Simulation summary

A magnesium–tantalum defect pair (Mg_Hf–Ta_Hf) in ferroelectric orthorhombic HfO2 (charge -2, spin 1/2, about C1 symmetry, nucleus: Mg with 6 O at 2.12 to 2.30 Å, part of the defect, 3.65 Å from the atom with the most spin) was studied in HSE06 (remark: the electron may be partly the host's own; the isotropic part lacks core polarization), where its principal value of A(²⁵Mg) with the lowest magnitude equals -0.13 MHz, its ²⁵Mg A-tensor eigenvalue ranked second by absolute value equals -0.15 MHz and its ²⁵Mg principal hyperfine coupling constant of largest magnitude equals -0.40 MHz. An O atom (bonded to 2 In and 1 Ga; 3.44 Å from the defect) at interstitial H (charge -1; as H on metal; nearest metals In at 1.9 Å, In at 1.9 Å, Ga at 2.3 Å, In at 3.2 Å and Ga at 3.3 Å) in a-In-Ga-O (cation ratio In:Ga = 2:1) was studied in r²SCAN (remark: such values missed their lab check; a learned potential made the glass; usually not the lowest form at this charge), where its ¹⁷O C_Q equals 4.69 MHz and its electric field gradient asymmetry parameter equals 0.51. Within RPBE, BAs in F-43m (in hydrostatic tension) is found to have a mean stress σm in hydrostatic tension at 0.8% mean normal strain of 2.84 GPa, a mean stress σm in hydrostatic tension at 2% mean normal strain of 6.53 GPa, a mean stress σm in hydrostatic tension at 4% mean normal strain of 11.4 GPa, a mean stress σm in hydrostatic tension at 6% mean normal strain of 15.0 GPa, a mean stress σm in hydrostatic tension at 8% mean normal strain of 17.5 GPa and a mean stress σm in hydrostatic tension at 10% mean normal strain of 19.1 GPa. Within rev-vdW-DF2, TiI4 adsorbed on Al-terminated Al3Ti(110) precovered with 6.4 I per nm² (1.4 nm² cell) (remark: the layer has a lower arrangement that the search missed) is found to have a q_ads (Bader) of -0.01 e, a ΔWF on adsorption of -0.03 eV and a highest harmonic vibrational frequency of the adsorbate of 322 cm⁻¹. Mo5Si3 in I4/mcm (W5Si3-type structure, in tension along [110], other stresses relaxed) was studied in r²SCAN (remark: past the first instability in r2SCAN), where its minimum eigenvalue of the acoustic tensor at 12.5% tensile strain equals -34.5 GPa and its minimum eigenvalue of the acoustic tensor at 15% tensile strain equals 25.8 GPa. Within r²SCAN+rVV10, WCl5 on Si0.5Ge0.5(100) with Si–OH and Ge–H on every dimer, arranged on alternate sides of the row (coverage 0.82 per nm², intact) (remark: not checked against measurements; the gap nearly closes, so it's sensitive to the cell and method; one random arrangement of the alloy) is found to have an adsorption energy E_ads (negative = exothermic) of -1.35 eV. Within r²SCAN+rVV10, calcium- and molybdenum-codoped HfO2, space group Pbcn (No. 60), cation-site fractions 3.12% Ca and 3.12% Mo (stress-free, one quasi-random Hf30CaMoO64 cell) is found to have an effective coordination number of O of 2.8 and an average bond length of O of 2.069 Å. a parallel heterobilayer of CdCl2 on SnSe2 with AbC BcA stacking (sites lettered from the bottom, anions in capitals, strained to a common lattice) was studied in rev-vdW-DF2 (remark: not checked against measurements; sensitive to the choice of valence shells), where its relative stacking energy (AbC AbC taken as zero) equals 4.22 meV per unit cell and its vertical distance between the nearest atomic planes of adjacent layers equals 3.103 Å. gaseous AlC11H31OSi3, the monomer of Al2(CH2SiMe3)4(OSiMe3)2 (CH2SiMe3 has SMILES C[Si](C)(C)[CH2-]) (from the crystal with space group P-1, 2 formula units per primitive cell, hypothetical packing copied from the In analogue) was studied in rev-vdW-DF2, where its μ equals 0.76 D. a lone Ti adatom on 3% biaxially compressed Cu(100) was studied in r²SCAN+rVV10 (remark: not checked against measurements), where its adatom migration barrier for hopping in the most favourable direction equals 0.343 eV. the reaction Al(N(CH3)2)Cl* → Al(N(CH3)2)* + Cl* on Al/Cu-terminated θ-CuAl2(101) was studied in rev-vdW-DF2 (remark: this method missed its lab check), where its activation barrier relative to the adsorbed reactant equals 0.77 eV. Within finite-field PBEsol, those unreacted Si-H bonds that were held in place (14 per cell) around the step H* + H* → H2(g) (with one atom from each of two neighbouring top atoms that aren't dimerised (GeH-H and GeH-H); each site atom also has an outer H) on H-covered Si(001)-2×1 (2.4 nm² cell) (remark: not checked against measurements; each bond is taken as a local mode) is found to have a total IR absorption intensity of these bonds' stretches in the step's initial state (E-field along the surface normal) of 180 km/mol. Within r²SCAN+rVV10, one Re atom on a substrate-free 1H-MoTe2 single layer with an isolated Te vacancy in the upper atomic plane of Te (where it lands from above) is found to have a Bader effective charge of Re, positive for electron loss of -0.14 e, a local magnetic moment on the Re atom from Hirshfeld partitioning of 0.89 μB, a total spin magnetic moment of 1 μB, a minimum Re–Mo separation of 2.40 Å and a minimum Re–Te separation of 2.92 Å. Within r²SCAN, a bismuth–tin defect pair (Bi_Ge–Sn_Ge) in diamond-cubic Ge (at the measured lattice, charge +1, atom: Sn with 3 Ge at 2.57 Å and 1 Bi at 2.81 Å, part of the defect) is found to have a ground-state q_Bader(Sn) of 0.30 e. A Si atom (in C2H7Si; bonded to H and 2 C, and to N of the surface) of reacted SiHMe3 (split into C2H7Si (on N and Si) and CH3 (on Si)) on bare (0001) β-Si3N4 (coverage 0.67 per nm²) was studied in r²SCAN ΔSCF on r²SCAN+rVV10 geometries (remark: not checked against measurements; the surface is metastable, as it has a lower form; other products may be lower), where its core-level Si 2p3/2 binding-energy shift (relative to Si bonded to H and 3 C in gaseous SiHMe3) equals 1.31 eV, its initial-state part of the Si 2p3/2 shift (relative to Si bonded to H and 3 C in gaseous SiHMe3) equals 2.79 eV and its final-state (screening) part of the Si 2p3/2 shift (relative to Si bonded to H and 3 C in gaseous SiHMe3) equals -1.48 eV. gaseous AlMe2(SiH3) (name: dimethyl(silyl)aluminium) was studied in binary-encounter-Bethe (BEB) theory on G0W0 levels//ωB97X-D3(BJ) (remark: this method missed its lab check), where its peak total electron-impact ionisation cross-section equals 14.9 Å².